Simulation summary

Calculations on orthorhombic ordered Ga0.5Al0.5Bi (Pmc2_1, no. 26) (constrained to the GaAlSb2 lattice) with DFT-r2SCAN yield a ⟨dNN⟩ of 2.662 Å and a ⟨d⟩ from the Bi site to its 4 NNs of 2.667 Å.